Crystal	Space group	Functional	Plasma energy [eV]	Square root of the mean-square Fermi velocity [×10⁵ m/s]	ρλ [×10⁻¹⁶ Ω m²]	ω_p,min [eV]	Plasma frequency along the direction where it is highest [eV]	ρλ product along the best axis [×10⁻¹⁶ Ω m²]
CuAg2In2	C2/c	r2SCAN meta-GGA	5.87	10.9	16.3	5.16	6.58	13.5
SrSb3Te6	P21/m	r2SCAN+rVV10	1.46	2.77	68.0	0.78	2.15	33.0
Sr2PdAuAs2	P-6m2, #187	r2SCAN meta-GGA	3.56	7.78	30.4	0.22	4.36	20.3
Ag2PO4	Fddd, #70	r2SCAN meta-GGA	1.20	1.79	65.8	0.90	1.39	56.3
Cr2Rh3Zn	Pmmm, #47	r2SCAN meta-GGA	3.59	2.83	12.2	2.65	4.03	9.71
Mg2Pd5Te	Pbam, #55	r2SCAN meta-GGA	3.84	4.55	16.4	3.73	3.91	15.5
La8Bi3Sb3	C2, #5	r2SCAN+rVV10	1.59	1.73	37.4	1.52	1.70	32.5
Fe6CoSi	P4/mmm, #123	r2SCAN meta-GGA	5.21	4.81	11.6	5.01	5.59	11.2